PBEsol predicts that Rh3Al3Si (space group R-3m) (remark: without LO-TO splitting) has a highest zone-center phonon frequency of 386 cm-1. optB88-vdW gives NiCuAl4 (space group No. 156) (-1% isotropic strain within the (10-10) plane) a density of states within about 0.2 eV of the Fermi level of 0.338 states/eV per atom.